The initial uptake of bis(ethylcyclopentadienyl)ruthenium after the inhibitor acetylacetone (enol) (100 Pa; a full layer wherever it stays) on bare Ru(0001) versus methylated amorphous SiO2 (a model of SiOCH), with 2.8 Si-CH3 and 1.4 OH per nm² (precursor at 10 Pa) was studied in transition-state theory on rev-vdW-DF2//r2SCAN+rVV10 (no better than guessing on published processes) (remark: this method missed its lab check on sticking probabilities; first steps on ideal surfaces, not a film's selectivity; one patch of a glass that a learned potential made; the limits are for a further step that takes 1 s or no time; the slab may have a lower form; this approach missed its lab check on selectivity; uptake on Ru(0001) is rough; uptake on SiOCH may be too high), where its lower bound on the base-10 logarithm of the uptake rate on Ru(0001) relative to SiOCH at 150 °C equals 13.7 and its log10(uptake rate on Ru(0001) / uptake rate on SiOCH) at 150 °C, upper limit equals 16.7.